| Formula | Case | Functional | Remark | Mean Bader charge of added H bonded to 1 Si [e] | Mean bonded H-Si interatomic distance, added H attached to 1 Si [Å] |
|---|---|---|---|---|---|
| H/β-Si3N4(0001) (reconstructed, no other adsorbates, H coverage 5.3 nm⁻²) | surface unit cell of 1.50 nm² | r2SCAN+rVV10 | a rebuilt layer, which a real surface needn't reach | -0.71 | 1.475 |